Calculated properties

Crystal	Symmetry	Functional	Result
rhombohedral Br1 Cl4 Na4 Tl1	R3̄m	PBEsol	volume 24.5 A^3/atom
hexagonal La1 Lu1	P6̄m2	PET-OMat-S (machine-learned potential)	minimum optical phonon frequency ω_min at the Γ point (imaginary modes negative) 58.20 cm⁻¹